orthorhombic Ca$_2$PdGa$_5$ (space group #63) / DFT (r2SCAN) / calculated band gap: 0.00 eV
monoclinic Na$_2$Rh$_2$SnO$_6$ (space group #12) / DFT (r2SCAN) / field gradient Vzz (Na): 0.79 ×10²¹ V/m² / field gradient's asymmetry (Na): 0.83 / quadrupole coupling size (Na): 1.99 MHz / highest NQR line (Na): 1.10 MHz / field gradient Vzz (Rh): -2.20 ×10²¹ V/m² / field gradient's asymmetry (Rh): 0.68
tetragonal Ti$_4$MoMn$_5$ (space group #123) / DFT (r2SCAN) / magnetic moment: 0.00 μB per atom
monoclinic Li$_2$NiMn$_2$TiO$_8$ (space group #12) / r2SCAN+U / electron effective mass: 2.90 electron masses